amorphous SiO$_{2}$ surface carrying 4.1 × 10¹⁴ OH/cm², gain peak (mostly the antisymmetric C-H stretch of CH2 bonded to two C) in the infrared difference spectrum (after less before, reacting groups only, field normal to the surface, 20 cm-1 line width) of the step O-H* + SiMe3(NC4H8) → O-SiMe2(NC4H8)* + CH4, computational cell 1.5 nm² in area by r2SCAN+rVV10 (remark: such values missed their lab check in r2SCAN+rVV10; one small patch, and a learned potential made the glass; the product may have lower forms) => wave number (harmonic) 3104 1/cm